DFT results

r2SCAN run on cubic Ta (Im3̄m, No. 229), Cᵢ diffusion, at the highest saddle for diffusion in three dimensions, C next to 4 Ta finished: closest C-Ta contact = 2.06 angstrom, C offset from the nearest ideal Ta position = 1.85 angstrom, site-to-site distance d for the C jump = 1.65 angstrom
r2SCAN-D4//ωB97X-D3(BJ) run on formation of the OsF₃⁺/F⁻ ion pair in electron collisions with free OsF₄ molecules (remark: not checked against measurements; a ground state's spin is unsure) finished: thermodynamic energy threshold E_thr at 0 K = 10.69 eV
r2SCAN+rVV10 run on single Ni adatom on free-standing pristine monolayer 1H-WSe₂ under 2% biaxial tensile strain, at the transition state for passing through finished: d_⊥ from the sheet mid-plane = 0.00 angstrom, Q_B(Ni) = -0.02 e, local magnetic moment on the Ni atom from Hirshfeld partitioning = 0.00 μ_B, total spin moment of the cell = 0 μ_B, shortest Ni–W distance d_min = 2.28 angstrom, shortest Ni–Se distance d_min = 2.54 angstrom
ωB97X-D3(BJ) run on gaseous RuH2(CO)3⁻, doublet, anion of: tricarbonyldihydridoruthenium finished: zero point energy (ZPE) = 1.053 eV
ωB97M-V//r2SCAN+rVV10 run on AlCl₃/m-ZrO₂(1̄11) (clean surface), coverage 0.75 per nm², reacted: split into AlCl2 (on O and Zr) and Cl (on Zr), 1 Al-Cl bond opened (remark: not checked against measurements; counts from the monomer, though the vapour can be largely dimers; other products may be lower) finished: energy change on reactive adsorption of the gas-phase molecule (negative if exothermic) = -3.70 eV
r2SCAN+rVV10 run on La,Nb co-doped antipolar orthorhombic Pbca HfO₂ with 12.5% La and 12.5% Nb on the cation sites, stress-free, one quasi-random Hf24La4Nb4O64 cell finished: La effective coordination number = 6.8, mean bond length at La sites = 2.367 angstrom, Hf effective coordination number = 6.8, mean bond length at Hf sites = 2.141 angstrom, Nb effective coordination number = 6.4, mean bond length at Nb sites = 2.042 angstrom
PBEsol ΔSCF on r2SCAN+rVV10 geometries run on AlN(101̄0) (clean surface), F atom (in F4W; bonded to W; F-W 1.83 Å) of reacted WF6 (split into F4W (on Al and N) and 2 × F (on Al)), coverage 1.08 per nm² (remark: its lab check passed, but had no case like this; other products may be lower) finished: F 1s core-electron binding energy (CEBE) from the adsorbate-free substrate's vacuum level on a scale anchored to one measured line = 689.55 eV
PBE0-D3(BJ)/SMD//B3LYP-D4 run on the aqueous cleavage of the Nb-N bond of NbO(OH)2-NHNbO(OH)2 (a cluster model of the oxidised surface of a nitride of Nb) by H2O2 (keeping its O-O bond), 3 further explicit waters, etchant at 1 mol/L, a path on which the metal first binds the new group (remark: this method missed its lab check; no saddle was found, so a constrained structure stands in for it; in ωB97M-V/SMD it lies below a neighboring minimum, so is no barrier from that side; includes the metal's uptake of water; the metal may hold too few waters; forms with a further bridge, which can be much lower, were left out) finished: ΔG(TS3, Nb–N cleavage) vs. separated reactants at 25 °C = -33.4 kJ mol⁻¹
r2SCAN molecular dynamics run on pristine (1̄11) facet of m-HfO₂, one impact of a neutral 5 eV H atom, incident along the normal, aimed at a point 0.1 Å from the highest Hf atom, on a line that passes 1.69 Å from O at the top and 0.10 Å from Hf 0.9 Å below the top, slab at 0 K, depths below the host's highest atom, negative above it (remark: one trajectory, not a mean) finished: net potential-energy increase ΔE_p after 0.3 fs = -0.03 eV, net potential-energy increase ΔE_p after 2.3 fs = -0.08 eV, net potential-energy increase ΔE_p after 4.3 fs = -0.19 eV, net potential-energy increase ΔE_p after 6.3 fs = 0.09 eV, net potential-energy increase ΔE_p after 9.2 fs = 4.91 eV, net potential-energy increase ΔE_p after 10 fs = 3.70 eV
scalar-relativistic ωB97M-V run on F–La pair (neutral atoms, isolated), lowest electronic state found, classical scattering by the repulsive part of the potential, by centre-of-mass energy (remark: not checked against measurements; the basis may hold a barely bound electron too tightly) finished: transport cross section at 3000 eV = 0.465 Å²
TASK run on interstitial C near the interface of SiO2 on 4H-SiC(1-100), 5.7 Å into the amorphous SiO2 from interface 1, bonded to 1 O + 1 Si at charge +2, bonded to 1 O + 2 Si at charge -2 (remark: one site in one model; one charge is only metastable; includes a wider rearrangement of the stack; the defect moves or rebonds away from this site; the same calculation in HSE06 missed its lab check) finished: defect level (-1/-2) above E_V of 4H-SiC = 3.95 eV
TASK run on interstitial H near the Al₂O₃/Al₀.₂₅Ga₀.₇₅N(0001) interface, 1.2 Å into the amorphous Al2O3 from interface 1, the Ga face, (0001), of Al0.25Ga0.75N against Al2O3, bonded to 1 O at charge +1, bonded to 1 Al at charge -1 (remark: one site in one model; the H stays a proton, with its electrons on the stack's own atoms; its depth differs with its charge; the same calculation in HSE06 missed its lab check) finished: effective correlation energy U for defect charge q = 0 = -1.61 eV
ωB97M-V without VV10//ωB97X-D3(BJ) run on gaseous Ru(PhEt), name: (ethylbenzene)ruthenium (remark: not checked against measurements) finished: mean static electronic polarizability ⟨α⟩ = 18.8 Å³
one-shot HSE06 on r2SCAN+rVV10 orbitals and geometries run on a free-standing (110) film of 6 cation layers cut from tetragonal (P42/nmc) Hf0.5Zr0.5O2, indexed on a 3.6 × 3.6 × 5.2 Å cell, Hf and Zr in alternate planes, with 4 H2O taken up on each face per 26 Å² cell (remark: the same calculation in r2SCAN+rVV10 missed its lab check) finished: surface energy γ (mean of both faces, relative to the crystal and free H2O at 0 K) = -0.78 J/m^2, E_ads per H₂O on the clean slab (negative if exothermic) = -1.060 eV
CCSD(T)//ωB97X-D3(BJ) run on ion-pair production in the gas phase (e + CHF₂CH₂ → CHF₂⁺ + CH₂⁻ + e), parent molecule: 2,2-difluoroethyl radical (remark: not checked against measurements) finished: thermodynamic energy threshold E_thr at 0 K = 12.40 eV
ωB97M-V/SMD//B3LYP-D4 run on aqueous cleavage of the Si-Si bond of SiH(OSiH3)2-SiH3 (a cluster model of silicon's native oxide) by water, 3 further explicit waters, in pure water, associative path (remark: this method missed its lab check) finished: gas-phase electronic contribution to the activation free energy at 25 °C = 139.6 kJ mol⁻¹, continuum solvation contribution to ΔG‡ at 25 °C = -93.8 kJ mol⁻¹, zero-point energy contribution to the Gibbs free energy of activation at 25 °C = 2.8 kJ mol⁻¹, thermal enthalpy correction to ΔG‡ (excluding ZPE) at 25 °C = -4.2 kJ mol⁻¹, entropy correction (-TΔS) to the Gibbs activation energy at 25 °C = 55.0 kJ mol⁻¹
ωB97X-D3(BJ) run on gaseous Rh(EtCp)(C2H4), name: (ethylcyclopentadienyl)(ethylene)rhodium finished: Hirshfeld charge of the rhodium atom = 0.30 e, q_Hirshfeld(EtCp) = -0.08 e, total Hirshfeld charge of the C2H4 fragment = -0.22 e
PBEsol Born charges run on amorphous SiO2 with 4.1 OH per nm², cell's unreacted O-H bonds (3, held in place) around the step O-H* + O-SiCl3* → (O)2SiCl2* + HCl (earlier: SiCl4 binds at O-H and loses Cl as HCl), 1.5 nm² cell (remark: not checked against measurements; one small patch, and a learned potential made the glass; rough, from few k-points) finished: ΣI_IR of their stretches (before the step, E ∥ surface normal) = 146 km/mol
r2SCAN+rVV10 run on hydrogenated amorphous silicon carbide (SiC:H) with 42% H (modelled as Si40C44H60), reaction Si-C + H2 → Si-H + H-C of one molecule with one Si-C bond, at one 1.94 Å bond picked for a low transition state, with the attacked Si bonded to 3 C and 1 Si, and the leaving C to 1 H and 3 Si at angles of 105°, 111° and 112° to the bond, at the transition state (remark: the glass is a bond-switching model; other bonds change too) finished: Bader charge on the attacked Si atom = 2.06 e, leaving C Bader charge = -1.81 e, Bader charge q of the attacking H from the incoming molecule = -0.37 e, Bader charge on the transferred H atom = 0.08 e
r2SCAN run on tetragonal ZrTi₂Ga₄ (I4/mmm, No. 139), r2SCAN structure finished: resistivity–mean free path product for transport along a, constant-λ approximation = 18.3 ×10⁻¹⁶ Ω m², ρ₀λ product along c (constant mean free path approximation) = 8.76 ×10⁻¹⁶ Ω m², resistivity-mean free path product ρλ in the constant-λ approximation (from the orientationally averaged conductivity) = 13.4 ×10⁻¹⁶ Ω m²
transition-state theory on PBE0-D3(BJ) run on gas-phase reaction Ti(NiPr2)(OMe)3 → Ti(NHiPr)(OMe)3 + propene (remark: not checked against measurements) finished: lg(k∞/s⁻¹) at T = 200 °C = -17.8, lg(k∞/s⁻¹) at T = 300 °C = -12.5, lg(k∞/s⁻¹) at T = 400 °C = -8.6
HSE06 on r2SCAN+rVV10 geometries run on 1L-MoSe₂ on polar 1L-In₂S₃ (α-In₂Se₃ type), 2×2 on √3×√3 cells, rotated by 30°, the polar layer strained to fit, the polar layer's dipole away from MoSe2, which lies on its sixfold side (remark: not checked against measurements) finished: computed electronic band gap = 0.34 eV
r2SCAN+rVV10 run on silicon-rich a-SiN:H ([H] = 13 at.%, cell composition Si₅₂N₅₆H₁₆), reaction Si-H + H2O → Si-OH + H2 of one molecule with one Si-H bond, at one 1.49 Å bond picked as typical, with the attacked Si bonded to 1 H, 1 N and 2 Si, and the leaving H to 1 Si, with the molecule beside it, before it reacts (remark: the glass is a bond-switching model) finished: Bader charge on the attacked Si atom = 1.48 e, leaving H Bader charge = -0.66 e, QTAIM charge of the molecule's O atom = -1.27 e, Bader charge on the transferred H atom = 0.63 e
r2SCAN with semicore states run on amorphous In-Ga-Zn oxide (In:Ga:Zn = 3:1:2), Ga atom (bonded to 4 O at 1.82 to 1.93 Å), defect-free, quenched sample 5 (remark: such values missed their lab check; a learned potential made the glass; the sign means little, as η is near 1) finished: C_Q(⁷¹Ga) = 17.2 MHz
BEEF-vdW on rev-vdW-DF2 geometries run on bare (100)-oriented TiN surface, ordered monolayer of the phosphonic acid C8H19O3P (R-PO(OH)2 → RPO3H* + ½ H2, R = octyl), 3.74 molecules per nm², 1 per cell (remark: this kind of calculation missed its lab check; such changes were mostly too negative) finished: work function difference (coated minus uncoated) = 0.52 eV
r2SCAN+rVV10//rev-vdW-DF2 run on γ-TiAl(110) (Al termination) with a CN adlayer, 1.37 nm² cell (remark: not checked against measurements; the surface itself rearranges; lies above a mixture of thinner and denser layers in rev-vdW-DF2; may be far too high, as forms that rebuild the surface were set aside; the slab's lower magnetic state isn't used) finished: mean energy of formation per adspecies at a surface density of 11.7 nm⁻², relative to CH₄(g), NH₃(g) and H₂(g) = 1.85 eV
RPBE run on Pt5 cluster on Co(0001), lowest flat-lying form finished: shortest Pt-Pt distance in the cluster = 2.67 angstrom, d_min(Co_surf) = 2.46 angstrom, net Bader charge of the cluster = -1.62 e, sum of the Hirshfeld spin moments of the cluster atoms = 2.4 μ_B, cluster adhesion energy referenced to the unrelaxed gas-phase cluster in its supported shape (positive means bound) = 11.26 eV
r2SCAN+rVV10 run on BPSG (Si₂₈B₆P₄O₇₅ model, Si:B:P = 14:3:2), one Kr atom, at one cell's lowest site, centred 3.09 Å from the nearest atom of the undisturbed glass, closest contact Kr to O 3.23 Å (remark: not checked against measurements; the glass is a bond-switching model) finished: solution energy E_sol (gas-phase reference, negative = bound) = -0.25 eV, ZPE correction to the solution energy = 0.01 eV
HSE06 on r2SCAN+rVV10 geometries run on a parallel bilayer of HfS2 on ZrS2 in AbC AbC stacking, sites lettered from the bottom, anions in capitals, strained to a common lattice (remark: not checked against measurements) finished: computed electronic band gap = 1.91 eV
r2SCAN+rVV10 run on Lu/Ta co-doped tetragonal Hf₀.₅Zr₀.₅O₂ (P42/nmc) with 12.5% Lu and 12.5% Ta on the cation sites, stress-free, one quasi-random Hf12Zr12Lu4Ta4O64 cell (remark: this method missed its lab check) finished: one third of the trace of the static dielectric tensor at fixed strain = 38.9, lowest principal static dielectric constant at constant strain = 21.7, intermediate principal static κ at fixed strain = 44.1, greatest principal value of the static relative permittivity tensor at zero strain change = 51.0
rev-vdW-DF2 run on RuCl2(CO) on the (0001) surface of ruthenium (remark: some starts fell apart, so it may be short-lived) finished: net adsorbate charge (Bader partitioning of the electron density) = -1.00 e, adsorption-induced work function change at a coverage of one adsorbate per 1.02 nm² = -0.05 eV, highest unscaled harmonic adsorbate frequency ω_max = 1423 cm⁻¹
PBEsol run on the Σ13 (510)[001] symmetric tilt grain boundary in fcc Ir (remark: not checked against measurements) finished: separation work = 4.89 J/m^2